rhombohedral MgGeN₂ (space group R3m, #160), -0.5% [0001] uniaxial strain by rev-vdW-DF2 → atomic volume 12.1 Å³ per atom
cubic ZrMnCoGe (space group F4̄3m, #216), (001)-plane biaxial strain: +1.5% by DFT (r2SCAN) → calculated band gap 0.23 eV
hexagonal La₂YScO₆ (space group P6̄m2, #187) by DFT (PBEsol) → atomic volume 19.3 Å³ per atom
Al2TeSe (space group C2) by hybrid DFT (HSE06) → calculated band gap 0.00 eV